crystal; space group; case; functional; result
Pb6 S1 Se1 Te4; Cm; -3% biaxial strain in the (100) plane; MACE-MPA-0 (machine-learned potential); "strain-induced change in total energy 19.44 meV per atom; average in-plane stress (tensile positive) -3.463 GPa"
Ge2 Si3 Sn3; P3m1; at 1 GPa; MGGAC; calculated band gap 0.00 eV